DFT results

Cs2F6Pd [Fm-3m, cubic], (110) face, 9.5 Å film by PBE (remark: doubtful: it includes the strain energy of another functional's geometry) → E_surf 0.18 J/m2
CoFe [Cmmm, orthorhombic], (010) face, 12.1 Å film by EAM (force field) → E_surf 1.77 J/m2
Ga3Ti [Pm-3m, cubic], (111) face, 4.5 Å film by r2SCAN+SOC (remark: doubtful: it includes the strain energy of another functional's geometry) → E_surf 0.94 J/m2
Co3Si2 [P-6m2, hexagonal], (11-20) face, 3.8 Å film by r2SCAN+rVV10 (remark: doubtful: it includes the strain energy of another functional's geometry) → E_surf 2.12 J/m2
CTaV [P3m1, trigonal], (11-20) face, 4.5 Å film by PBE (remark: doubtful: it includes the strain energy of another functional's geometry) → E_surf 3.36 J/m2
rock-salt vanadium(IV) carbide, (001) face, 16.5 Å film by WC (remark: doubtful: it includes the strain energy of another functional's geometry) → E_surf 1.48 J/m2; vs lab value: VC (Fm-3m): mean surface energy 1.35 J/m²
hexagonal rhenium diboride [P63/mmc, hexagonal], (10-10) face, 10.0 Å film by MACE-MPA-0 (machine-learned potential) → E_surf 2.60 J/m2
δ-AuSn, (10-10) face, 15.3 Å film by PET-MAD-S 1.6 (machine-learned potential) → E_surf 0.69 J/m2
Mg2O8Ti3 [C2/m, monoclinic], (100) face, 4.9 Å film by PBE → E_surf 0.75 J/m2
HfSe [P-6m2, hexagonal], (11-20) face, 5.2 Å film by rSCAN (remark: doubtful: it includes the strain energy of another functional's geometry) → E_surf 1.41 J/m2
MgScGaO4 [R3m], (11-20) surface, 6.6 Å film by r2SCAN → E_surf 1.36 J/m2
antifluorite diiridium phosphide, (111) face, 12.9 Å film by PET-OMAD-S (machine-learned potential) → E_surf 2.29 J/m2
CuLa2Si [P4/mmm, tetragonal], (110) face, 7.7 Å film by PBE → E_surf 0.73 J/m2
hcp Co [P63/mmc], (10-10) surface, 10.8 Å film by PBE → E_surf 2.28 J/m2; vs lab value: Co (β (HCP), P63/mmc): mean surface energy 2.1 J/m²
Fe3Re [P63/mmc, hexagonal], (10-11) face, 8.8 Å film by LDA (remark: doubtful: it includes the strain energy of another functional's geometry) → E_surf 4.37 J/m2
B1 rubidium bromide, (110) face, 14.5 Å film by SevenNet-l3i5 (machine-learned potential) → E_surf 0.17 J/m2
titanium(IV) oxide(B), (100) face, 11.6 Å film by r2SCAN (remark: doubtful: the cell's symmetry or starting geometry may have kept it from a lower structure) → E_surf 1.64 J/m2; vs lab value: TiO2 (rutile, P42/mnm): mean surface energy 2.2 J/m² (calorimetry)
niobium monoarsenide (NbAs) [I41md, tetragonal], (100) face, 6.9 Å film by PBEsol → E_surf 2.49 J/m2
W2MoSi6 [C2/m], (100) surface, 3.9 Å film by CHGNet 0.3.0 (machine-learned potential) → E_surf 0.79 J/m2
B20 nickel monosilicide, (001) face, 6.7 Å film by PET-OMat-S (machine-learned potential) → E_surf 0.89 J/m2
trigonal tellurium [P3121, trigonal], (0001) face, 10.0 Å film by PBEsol → E_surf 0.50 J/m2
Ta2Co [I4/mcm], (101) surface, 3.9 Å film by PBE → E_surf 2.77 J/m2
scheelite-type INaO4, (001) face, 8.8 Å film by PET-MAD-S 1.6 (machine-learned potential) → E_surf 0.26 J/m2
Ga3AlAs2P2 [Cm], (010) surface, 5.9 Å film by r2SCAN+D3(BJ)-ATM → E_surf 1.01 J/m2